[N12] rhombohedral NaGeAs in R3m, rhombohedral: mean electron effective mass = 0.25 electron masses